| Formula | Space group | Theory | Result |
|---|---|---|---|
| YScOSe₂ | No. 129 | r2SCAN | rms displacement at 298 K (Se, c) 0.103 Å; rms displacement at 298 K (Se, perpendicular to c) 0.100 Å |
| MgZnTeSe | No. 160 | r²SCAN+rVV10 | rms displacement at 298 K (Mg, c) 0.127 Å; rms displacement at 298 K (Mg, perpendicular to c) 0.125 Å; rms displacement at 298 K (Zn, c) 0.128 Å; rms displacement at 298 K (Zn, perpendicular to c) 0.124 Å; rms displacement at 298 K (Te, c) 0.111 Å; rms displacement at 298 K (Te, perpendicular to c) 0.109 Å |
| Er₃Cu₄Si₄ | No. 71 | r2SCAN | rms displacement at 298 K (Si, a) 0.068 Å; rms displacement at 298 K (Si, b) 0.080 Å; rms displacement at 298 K (Si, c) 0.071 Å |
| YbI₂ | No. 164 | r²SCAN+rVV10 | rms displacement at 298 K (Yb, c) 0.170 Å; rms displacement at 298 K (Yb, perpendicular to c) 0.131 Å; rms displacement at 298 K (I, c) 0.146 Å; rms displacement at 298 K (I, perpendicular to c) 0.144 Å |
| FeAsP | No. 31 | r2SCAN | rms displacement at 298 K (Fe, a) 0.050 Å; rms displacement at 298 K (Fe, b) 0.051 Å; rms displacement at 298 K (Fe, c) 0.051 Å; rms displacement at 298 K (As, a) 0.060 Å; rms displacement at 298 K (As, b) 0.056 Å; rms displacement at 298 K (As, c) 0.054 Å |
| ReGaSi | P4/nmm | r2SCAN | rms displacement at 298 K (Re, c) 0.046 Å; rms displacement at 298 K (Re, perpendicular to c) 0.044 Å; rms displacement at 298 K (Ga, c) 0.059 Å; rms displacement at 298 K (Ga, perpendicular to c) 0.068 Å; rms displacement at 298 K (Si, c) 0.054 Å; rms displacement at 298 K (Si, perpendicular to c) 0.058 Å |
| Li₄(OH)₃Br | No. 11 | r2SCAN | rms displacement at 298 K (H, a) 0.198 Å; rms displacement at 298 K (H, b) 0.209 Å; rms displacement at 298 K (H, c) 0.195 Å; rms displacement at 298 K (Br, a) 0.168 Å; rms displacement at 298 K (Br, b) 0.151 Å; rms displacement at 298 K (Br, c) 0.132 Å |
| Sr₇Hf(BO₃)₆ | No. 148 | r2SCAN | rms displacement at 298 K (Sr, c) 0.093 Å; rms displacement at 298 K (Sr, perpendicular to c) 0.098 Å; rms displacement at 298 K (Hf, c) 0.062 Å; rms displacement at 298 K (Hf, perpendicular to c) 0.071 Å; rms displacement at 298 K (B, c) 0.084 Å; rms displacement at 298 K (B, perpendicular to c) 0.086 Å |
| Ba₂AgPtO₆ | No. 87 | r2SCAN | rms displacement at 298 K (O, c) 0.119 Å; rms displacement at 298 K (O, perpendicular to c) 0.111 Å |
| Tb3SbO7 | Cmcm | r2SCAN | rms displacement at 298 K (Tb, a) 0.094 Å; rms displacement at 298 K (Tb, b) 0.066 Å; rms displacement at 298 K (Tb, c) 0.063 Å; rms displacement at 298 K (Sb, a) 0.053 Å; rms displacement at 298 K (Sb, b) 0.049 Å; rms displacement at 298 K (Sb, c) 0.047 Å |
| α-Sr₃(PO₄)₂ | No. 166 | r2SCAN | rms displacement at 298 K (Sr, c) 0.074 Å; rms displacement at 298 K (Sr, perpendicular to c) 0.100 Å; rms displacement at 298 K (P, c) 0.067 Å; rms displacement at 298 K (P, perpendicular to c) 0.071 Å; rms displacement at 298 K (O, c) 0.091 Å; rms displacement at 298 K (O, perpendicular to c) 0.105 Å |
| MnSb₂O₆ | No. 162 | r²SCAN+U | rms displacement at 298 K (Mn, c) 0.083 Å; rms displacement at 298 K (Mn, perpendicular to c) 0.087 Å; rms displacement at 298 K (Sb, c) 0.071 Å; rms displacement at 298 K (Sb, perpendicular to c) 0.059 Å; rms displacement at 298 K (O, c) 0.081 Å; rms displacement at 298 K (O, perpendicular to c) 0.078 Å |
| Cr₄V₂O₉ | No. 165 | r²SCAN+U | rms displacement at 298 K (Cr, c) 0.056 Å; rms displacement at 298 K (Cr, perpendicular to c) 0.054 Å; rms displacement at 298 K (V, c) 0.056 Å; rms displacement at 298 K (V, perpendicular to c) 0.056 Å; rms displacement at 298 K (O, c) 0.068 Å; rms displacement at 298 K (O, perpendicular to c) 0.065 Å |
| Ba₂MgSe₃ | No. 62 | r²SCAN+rVV10 | rms displacement at 298 K (Se, a) 0.105 Å; rms displacement at 298 K (Se, b) 0.102 Å; rms displacement at 298 K (Se, c) 0.106 Å |
| ZnFeAlO₄ | No. 74 | r²SCAN+U | rms displacement at 298 K (Zn, a) 0.071 Å; rms displacement at 298 K (Zn, b) 0.068 Å; rms displacement at 298 K (Zn, c) 0.068 Å; rms displacement at 298 K (Fe, a) 0.059 Å; rms displacement at 298 K (Fe, b) 0.066 Å; rms displacement at 298 K (Fe, c) 0.064 Å |
| Lu(SeO3)Cl | Pnma | r2SCAN | rms displacement at 298 K (Lu, a) 0.098 Å; rms displacement at 298 K (Lu, b) 0.076 Å; rms displacement at 298 K (Lu, c) 0.080 Å; rms displacement at 298 K (Se, a) 0.092 Å; rms displacement at 298 K (Se, b) 0.094 Å; rms displacement at 298 K (Se, c) 0.094 Å |
| BaCuScSe₃ | No. 63 | r2SCAN | rms displacement at 298 K (Ba, a) 0.089 Å; rms displacement at 298 K (Ba, b) 0.105 Å; rms displacement at 298 K (Ba, c) 0.125 Å; rms displacement at 298 K (Cu, a) 0.125 Å; rms displacement at 298 K (Cu, b) 0.116 Å; rms displacement at 298 K (Cu, c) 0.114 Å |
| NiIn₂GeO₆ | No. 146 | r²SCAN+U | rms displacement at 298 K (Ni, c) 0.071 Å; rms displacement at 298 K (Ni, perpendicular to c) 0.063 Å; rms displacement at 298 K (In, c) 0.069 Å; rms displacement at 298 K (In, perpendicular to c) 0.060 Å; rms displacement at 298 K (Ge, c) 0.060 Å; rms displacement at 298 K (Ge, perpendicular to c) 0.056 Å |
| Ca₂HoTaO₆ | No. 14 | r2SCAN | rms displacement at 298 K (Ca, a) 0.085 Å; rms displacement at 298 K (Ca, b) 0.080 Å; rms displacement at 298 K (Ca, c) 0.091 Å; rms displacement at 298 K (Ho, a) 0.065 Å; rms displacement at 298 K (Ho, b) 0.061 Å; rms displacement at 298 K (Ho, c) 0.066 Å |
| Ba3LuRu2O9 | P63/mmc | r2SCAN | rms displacement at 298 K (Ba, c) 0.095 Å; rms displacement at 298 K (Ba, perpendicular to c) 0.084 Å; rms displacement at 298 K (Lu, c) 0.057 Å; rms displacement at 298 K (Lu, perpendicular to c) 0.060 Å; rms displacement at 298 K (Ru, c) 0.055 Å; rms displacement at 298 K (Ru, perpendicular to c) 0.057 Å |
| GeNb₂O₆ | No. 160 | r2SCAN | rms displacement at 298 K (Ge, c) 0.076 Å; rms displacement at 298 K (Ge, perpendicular to c) 0.112 Å; rms displacement at 298 K (Nb, c) 0.069 Å; rms displacement at 298 K (Nb, perpendicular to c) 0.077 Å; rms displacement at 298 K (O, c) 0.093 Å; rms displacement at 298 K (O, perpendicular to c) 0.095 Å |
| orthorhombic PrScO₃ | - | r2SCAN | rms displacement at 298 K (Pr, a) 0.067 Å; rms displacement at 298 K (Pr, b) 0.071 Å; rms displacement at 298 K (Pr, c) 0.070 Å; rms displacement at 298 K (Sc, a) 0.062 Å; rms displacement at 298 K (Sc, b) 0.061 Å; rms displacement at 298 K (Sc, c) 0.062 Å |
| Rb₃InS₃ | No. 12 | r²SCAN+rVV10 | rms displacement at 298 K (S, a) 0.149 Å; rms displacement at 298 K (S, b) 0.172 Å; rms displacement at 298 K (S, c) 0.156 Å |
| Li₂BaMnV₂O₈ | No. 147 | r²SCAN+U | rms displacement at 298 K (Li, c) 0.124 Å; rms displacement at 298 K (Li, perpendicular to c) 0.102 Å; rms displacement at 298 K (Ba, c) 0.077 Å; rms displacement at 298 K (Ba, perpendicular to c) 0.098 Å; rms displacement at 298 K (Mn, c) 0.074 Å; rms displacement at 298 K (Mn, perpendicular to c) 0.084 Å |
| Na5MnO4 | Pmn21 | r²SCAN+U | rms displacement at 298 K (Na, a) 0.122 Å; rms displacement at 298 K (Na, b) 0.115 Å; rms displacement at 298 K (Na, c) 0.121 Å; rms displacement at 298 K (Mn, a) 0.074 Å; rms displacement at 298 K (Mn, b) 0.084 Å; rms displacement at 298 K (Mn, c) 0.087 Å |
| ZnSeO₄ | No. 63 | r2SCAN | rms displacement at 298 K (O, a) 0.097 Å; rms displacement at 298 K (O, b) 0.096 Å; rms displacement at 298 K (O, c) 0.097 Å |
| GaAl₇N₈ | No. 8 | r2SCAN | rms displacement at 298 K (N, a) 0.059 Å; rms displacement at 298 K (N, b) 0.058 Å; rms displacement at 298 K (N, c) 0.059 Å |
| La₆NiGe₂S₁₄ | No. 143 | r2SCAN | rms displacement at 298 K (S, c) 0.097 Å; rms displacement at 298 K (S, perpendicular to c) 0.096 Å |
| Ni(VO)₂(PO₄)₂ | No. 14 | r²SCAN+U | rms displacement at 298 K (Ni, a) 0.070 Å; rms displacement at 298 K (Ni, b) 0.066 Å; rms displacement at 298 K (Ni, c) 0.074 Å; rms displacement at 298 K (V, a) 0.061 Å; rms displacement at 298 K (V, b) 0.062 Å; rms displacement at 298 K (V, c) 0.066 Å |
| ZrNb3O6 | R-3 | r2SCAN | rms displacement at 298 K (Zr, c) 0.058 Å; rms displacement at 298 K (Zr, perpendicular to c) 0.058 Å; rms displacement at 298 K (Nb, c) 0.053 Å; rms displacement at 298 K (Nb, perpendicular to c) 0.056 Å; rms displacement at 298 K (O, c) 0.075 Å; rms displacement at 298 K (O, perpendicular to c) 0.075 Å |
| Cs₃In₂Cl₉ | No. 167 | r²SCAN+rVV10 | rms displacement at 298 K (Cs, c) 0.173 Å; rms displacement at 298 K (Cs, perpendicular to c) 0.155 Å; rms displacement at 298 K (In, c) 0.133 Å; rms displacement at 298 K (In, perpendicular to c) 0.127 Å; rms displacement at 298 K (Cl, c) 0.158 Å; rms displacement at 298 K (Cl, perpendicular to c) 0.150 Å |
| Y₂ZnRhO₆ | No. 14 | r2SCAN | rms displacement at 298 K (Rh, a) 0.055 Å; rms displacement at 298 K (Rh, b) 0.054 Å; rms displacement at 298 K (Rh, c) 0.057 Å; rms displacement at 298 K (O, a) 0.079 Å; rms displacement at 298 K (O, b) 0.076 Å; rms displacement at 298 K (O, c) 0.082 Å |